Within PET-OMat-S (machine-learned potential), half-Heusler LaPtBi (space group F-43m) (remark: without LO-TO splitting) is found to have a highest phonon wavenumber at q = 0 (without LO–TO splitting) of 128 1/cm.